* hydrogen-covered silicon (001) 2×1 surface, reaction BCl3(g) + H* → BCl2* + HCl(g) (exchange with a surface group; the two bonds swap partners) at a surface Si atom, lateral cell area of 2.36 nm²: r2SCAN+rVV10 ΔZPE‡ (transition state minus adsorbed state) -0.07 eV, ΔZPE of the transition state relative to the separated reactants -0.06 eV, ΔE_ZPE of adsorption, prior to reaction 0.01 eV, zero-point energy correction to the reaction energy from the separated reactants to the separated products -0.05 eV